titanium molybdenum nitride TiMoN2 (space group Amm2); optB86b-vdW; DOS within ~0.2 eV of EF 0.272 states/eV per atom
As2 B3 Sb1 (space group P3m1), biaxially strained by -1.5% in the (10-10) plane; PBEsol; lowest zone-center optical phonon frequency (negative if imaginary) 96.60 cm-1; κl,avg (300 K) 331.9 W/m·K; phonon thermal conductivity κph in the plane normal to c at 300 K 404.1 W/m·K; c-axis phonon thermal conductivity κph at T = 300 K 187.5 W/m·K; mean phonon thermal conductivity κph at 300 K, excluding phonon-isotope scattering 389.3 W/m·K